Simulation summary

Compound  Space group  Case  Method  Result
Al2MgSiAs4  Cmcm, no. 63  -  Boltzmann equation in r²SCAN  coherence fraction κC/(κP + κC) at 300 K from r2SCAN BTE calculations 1.30 %; max-to-min anisotropy ratio of the phonon thermal conductivity at 300 K from r²SCAN BTE calculations 1.60; worst-direction phonon thermal conductivity kph at 300 K (Boltzmann transport, r2SCAN) 9.72 W/m·K; average relative linewidth ⟨Γ/ω⟩ at 300 K from the r2SCAN phonon Boltzmann equation 0.82 %; κl,avg at T = 300 K (r²SCAN) 12.0 W/m·K
hafnium titanium nitride (HfTiN2)  I4_1/amd, no. 141  -  DFT (r2SCAN)  density 9.91 g/cm³; energy above the lowest-energy combination of other phases 40 meV/atom; cohesive energy of the solid 7.07 eV per atom; electronic DOS g(EF) 0.38 per eV per atom
Fe3Cu2Au3 intermetallic  P4/mmm, no. 123  (001) face  DFT (r2SCAN)  WF 4.9 eV
lithium beryllium niobium oxide (LiBe11NbO13)  P3m1, no. 156  -  TASK  calculated band gap 2.3 eV
Hf6InSb  Pm-3  -  DFT (r2SCAN)  density 12.60 g/cm³; energy above the lowest-energy combination of other phases 92 meV/atom; cohesive energy of the solid 5.61 eV per atom; electronic DOS g(EF) 1.06 per eV per atom
lutetium magnesium sulfide (LuMg2S3)  P-3m1, no. 164  -  r²SCAN+rVV10  minimum plasma energy over polarizations 1.52 eV; median-to-maximum ratio of the plasma frequencies along the three principal axes 1; solar absorptance of a flat surface 65 %; visible light transmittance of a film 10 nm thick 86 %; plasmonic quality factor −ε1/ε2 at 1550 nm 5.28; R(1550 nm) 67 %
Ba11AlAs9  Iba2  -  r²SCAN+rVV10  volume per atom 33 Å³ per atom
Y4ZrIr2 intermetallic  C2/c, no. 15  (100) face  DFT (r2SCAN)  surface formation energy 1.1 J/m^2